Computed values

Task: estimate the transition-state theory on ωB97M-V//r²SCAN+rVV10 with a CCSD(T) cluster correction result for the ligand transfer F* + BF2Cl → Cl* + BF3, which hands Cl to a top Si atom (originally bonded to 3 O and 1 F) on α-cristobalite SiO2(101) with an F coverage of 4.9 nm⁻² (1.63 nm² surface cell) (remark: r2SCAN+rVV10 missed its lab check on barriers).
Answer: log10 r (r in s⁻¹ per free site) from the gas phase at 1 Torr, 150 °C -13.9, log10 r (r in s⁻¹ per free site) from the gas phase at 1 Torr, 250 °C -11.1, log10 r (r in s⁻¹ per free site) from the gas phase at 1 Torr, 350 °C -9.2, log10 k (k in s⁻¹) at 150 °C, starting from the adsorbed state -6.2, log10 k (k in s⁻¹) at 250 °C, starting from the adsorbed state -2.9 and log10 k (k in s⁻¹) at 350 °C, starting from the adsorbed state -0.7

Task: estimate the transition-state theory on rev-vdW-DF2//r²SCAN+rVV10 result for the etch step (*Si)2(*SiH)Si• + CF4(g) → (*Si)2(*SiH)SiF + CF3(g) (the dangling bond taking F from CF4) on H-terminated Si(100)-(2×1) (one H per dimer atom) (1.18 nm² surface cell) (remark: r2SCAN+rVV10 missed its lab check on barriers; semilocal DFT tends to lower or remove radicals' barriers).
Answer: log₁₀ of the barrier-crossing rate (s⁻¹ per free site) from the gas phase at 25 °C and 1 Torr -12.2, log₁₀ of the barrier-crossing rate (s⁻¹ per free site) from the gas phase at 250 °C and 1 Torr -5.4, log₁₀ of the barrier-crossing rate (s⁻¹ per free site) from the gas phase at 600 °C and 1 Torr -1.6, log₁₀ of the surface reaction rate constant k (s⁻¹) from the adsorbed state at 25 °C -4.6 and log₁₀ of the surface reaction rate constant k (s⁻¹) from the adsorbed state at 250 °C 2.9

Q: What does transition-state theory on rev-vdW-DF2//r²SCAN+rVV10 give for the reaction SiH2Cl2 → SiH2Cl* + Cl* (dissociative adsorption) on Al(111) surface, no adsorbates or surface termination groups (1.10 nm² surface cell) (remark: r2SCAN+rVV10 missed its lab check on barriers; a higher saddle may lie on the way; a lower path may exist)?
A: The log10 r (r in s⁻¹ per free site), from the gas phase at 1 Torr and 100 °C is -2.7, the log10 r (r in s⁻¹ per free site), from the gas phase at 1 Torr and 200 °C is -1.7, the log10 r (r in s⁻¹ per free site), from the gas phase at 1 Torr and 300 °C is -1.1, the log10 r (r in s⁻¹ per free site), from the gas phase at 1 Torr and 400 °C is -0.6, the log10 k (s⁻¹) for barrier crossing from the adsorbed state, 100 °C is -2.5 and the log10 k (s⁻¹) for barrier crossing from the adsorbed state, 200 °C is 0.7.

Q: What does transition-state theory on r²SCAN+rVV10 give for the etch step (*Ge)GeCl3 + H2O(g) → *GeH + GeCl3(OH)(g) (H2O breaking the last Ge-Ge back bond) on hydrogen-terminated germanium (111) with one Ge-H bond per top-layer atom (1.25 nm² surface cell) (remark: this method missed its lab check on barriers)?
A: The log₁₀ of the barrier-crossing rate (s⁻¹ per free site) from the gas phase at 25 °C and 1 Torr is -30.4, the log₁₀ of the barrier-crossing rate (s⁻¹ per free site) from the gas phase at 250 °C and 1 Torr is -16.4, the log₁₀ of the barrier-crossing rate (s⁻¹ per free site) from the gas phase at 600 °C and 1 Torr is -8.8, the log₁₀ of the surface reaction rate constant k (s⁻¹) from the adsorbed state at 25 °C is -25.5, the log₁₀ of the surface reaction rate constant k (s⁻¹) from the adsorbed state at 250 °C is -9.9 and the log₁₀ of the surface reaction rate constant k (s⁻¹) from the adsorbed state at 600 °C is -1.7.

Q: What does transition-state theory on HSE06-D3(BJ)//r²SCAN+rVV10 give for the etch step CCl4(g) → CCl3 (near the surface, with no covalent bond to it) + Cl (on 1 In) (CCl4 breaking its C-Cl bond) on InP(110) at zero adsorbate coverage (1.47 nm² surface cell) (remark: not checked against measurements)?
A: The log10 r (r in s⁻¹ per free site) from the gas phase at 1 Torr, 25 °C is -2.9, the log10 r (r in s⁻¹ per free site) from the gas phase at 1 Torr, 250 °C is -0.6, the log10 r (r in s⁻¹ per free site) from the gas phase at 1 Torr, 600 °C is 0.9, the log10 k (k in s⁻¹) at 25 °C, starting from the adsorbed state is -1.0, the log10 k (k in s⁻¹) at 250 °C, starting from the adsorbed state is 5.1 and the log10 k (k in s⁻¹) at 600 °C, starting from the adsorbed state is 8.3.

Q: What does transition-state theory on rev-vdW-DF2//r²SCAN+rVV10 give for the etch step H(g) → H (on its neighbour C), with the surface's C-C parted (the first reaction of H• near the C-C back bond of (*C)2(*CH)CH) on diamond(100)-2×1 with two H per surface dimer, one on each atom (1.01 nm² surface cell) (remark: r2SCAN+rVV10 missed its lab check on barriers; another bond may react more easily; semilocal DFT tends to lower or remove radicals' barriers)?
A: The log10 r (r in s⁻¹ per free site) from the gas phase at 1 Torr, 25 °C is -18.5, the log10 r (r in s⁻¹ per free site) from the gas phase at 1 Torr, 250 °C is -8.6 and the log10 r (r in s⁻¹ per free site) from the gas phase at 1 Torr, 600 °C is -3.3.

Task: estimate the transition-state theory on RPBE//r²SCAN+rVV10 result for the reaction N-H* + TiBr4 → N-TiBr3* + HBr (first ligand exchange) on β-Si3N4(0001) (NH2: 6.0/nm², NH: 6.0/nm²) (1.50 nm² supercell) (remark: r2SCAN+rVV10 missed its lab check on barriers; a lower path may exist).
Answer: log10 of the barrier-crossing rate in s⁻¹ per vacant site from the gas phase at 100 °C and 1 Torr -18.3, log10 of the barrier-crossing rate in s⁻¹ per vacant site from the gas phase at 200 °C and 1 Torr -14.5, log10 of the barrier-crossing rate in s⁻¹ per vacant site from the gas phase at 300 °C and 1 Torr -12.0 and log10 of the barrier-crossing rate in s⁻¹ per vacant site from the gas phase at 400 °C and 1 Torr -10.2

Task: estimate the transition-state theory on RPBE//r²SCAN+rVV10 result for the etch step CH2F2(g) → CH2 (on 1 N) + 2 F (each on 1 Al), with the surface's Al-N formed, and Al-N parted (CH2F2 breaking its C-F bond) on bare AlN(10-10) (0.93 nm² cell) (remark: not checked against measurements; crowded by its periodic images).
Answer: log₁₀ of the barrier-crossing rate (s⁻¹ per free site) from the gas phase at 250 °C and 1 Torr -3.3, log₁₀ of the barrier-crossing rate (s⁻¹ per free site) from the gas phase at 600 °C and 1 Torr -1.1 and log₁₀ of the surface reaction rate constant k (s⁻¹) from the adsorbed state at 25 °C 2.6

Task: estimate the transition-state theory on HSE06-D3(BJ)//r²SCAN+rVV10 result for the reaction As(CH3)3(g) → As(CH3)2* + CH3* (dissociative adsorption; As(CH3)2 goes to the As atom and CH3 to the In atom) at two bonded surface atoms (bare In and bare As) on clean InAs (110) (1.57 nm² surface cell) (remark: r2SCAN+rVV10 missed its lab check on barriers; a lower path may exist).
Answer: log10 r (r in s⁻¹ per free site), from the gas phase at 1 Torr and 400 °C -9.0, log10 r (r in s⁻¹ per free site), from the gas phase at 1 Torr and 550 °C -6.9, log10 r (r in s⁻¹ per free site), from the gas phase at 1 Torr and 700 °C -5.5, log10 k (s⁻¹) for barrier crossing from the adsorbed state, 400 °C -6.3, log10 k (s⁻¹) for barrier crossing from the adsorbed state, 550 °C -2.7 and log10 k (s⁻¹) for barrier crossing from the adsorbed state, 700 °C -0.2

Task: estimate the transition-state theory on RPBE//r²SCAN+rVV10 result for the reaction Sb(CH3)3(g) → Sb(CH3)2* + CH3* (dissociative adsorption; Sb(CH3)2 goes to the Ga atom and CH3 to the As atom) at the two atoms of one dimer (bare Ga and bare As) on clean GaAs(001)-c(4×4)α surface (dimer at the centre of its block, simulation cell of 1.28 nm²) (remark: r2SCAN+rVV10 missed its lab check on barriers; a lower path may exist).
Answer: log10 r (r in s⁻¹ per free site), from the gas phase at 1 Torr and 400 °C -10.3, log10 r (r in s⁻¹ per free site), from the gas phase at 1 Torr and 550 °C -7.7, log10 r (r in s⁻¹ per free site), from the gas phase at 1 Torr and 700 °C -5.9, log10 k (s⁻¹) for barrier crossing from the adsorbed state, 400 °C -0.2, log10 k (s⁻¹) for barrier crossing from the adsorbed state, 550 °C 2.7 and log10 k (s⁻¹) for barrier crossing from the adsorbed state, 700 °C 4.7

Task: estimate the transition-state theory on RPBE//r²SCAN+rVV10 result for the ligand transfer F* + SiH4 → H* + SiH3F, which hands H to a top Zn atom (originally bonded to 4 F and 1 O) on fluorinated wurtzite ZnO(10-10), with 11.9 F per nm² (1.34 nm² cell) (remark: r2SCAN+rVV10 missed its lab check on barriers; the surface is metastable, as it has a lower form).
Answer: log10 r (r in s⁻¹ per free site) from the gas phase at 1 Torr, 150 °C -11.7, log10 r (r in s⁻¹ per free site) from the gas phase at 1 Torr, 250 °C -9.0 and log10 r (r in s⁻¹ per free site) from the gas phase at 1 Torr, 350 °C -7.1

Task: estimate the transition-state theory on r²SCAN+rVV10 result for the ligand transfer F* + Al(CH3)3 → CH3* + AlF(CH3)2, which hands CH3 to a top La atom (originally bonded to 9 F; already with 1 CH3 in place of as many F) on LaF3 surface with (0001) orientation (1.33 nm² surface cell) (remark: this method missed its lab check on barriers; a higher saddle may lie on the way; a lower path may exist; the products lie above the transition state).
Answer: log10 r (r in s⁻¹ per free site) from the gas phase at 1 Torr, 250 °C -3.1, log10 r (r in s⁻¹ per free site) from the gas phase at 1 Torr, 350 °C -2.8, log10 k (k in s⁻¹) at 150 °C, starting from the adsorbed state -6.8, log10 k (k in s⁻¹) at 250 °C, starting from the adsorbed state -3.0 and log10 k (k in s⁻¹) at 350 °C, starting from the adsorbed state -0.5